First-principles data

| Crystal | Symmetry | Method | Remark | Magnetic moment per atom [Bohr magnetons per atom] |
|---|---|---|---|---|
| Co2Al5 | P63/mmc | r2SCAN | - | 0.00 |
| HfW7 | Im-3m | r2SCAN | - | 0.00 |
| CuMgAs | F$\bar{4}$3m, cubic | r2SCAN | - | 0.00 |
| layered perovskite TiLaNaO$_{4}$ | - | r2SCAN | - | 0.00 |
| CaRa$_{3}$N$_{2}$F$_{2}$ | Cm, monoclinic | r2SCAN | - | 0.00 |
| YMn8Ga4 | I-4m2 | r2SCAN | the magnetic order is undecided | 0.00 |
| InYO$_{3}$ | P6$_{3}$cm, hexagonal | r2SCAN | - | 0.00 |
| Chevrel phase Mo$_{6}$CaSe$_{8}$ | - | r2SCAN | - | 0.00 |